## SrCa₃Sn₄O₁₂ [Pm]
HSE06 results
computed minimum direct band gap: 4.19 eV
computed E_gap with SO coupling: 4.07 eV

## CeMn₂Si₂ [I4/mmm]
r2SCAN results
remark: the magnetic order is undecided
largest local moment: 3.44 μ_B
magnetization: 0.14 T
absolute value of the spin polarization at EF: 21 %
E(lowest non-FM order) − E(FM): -98 meV per magnetic atom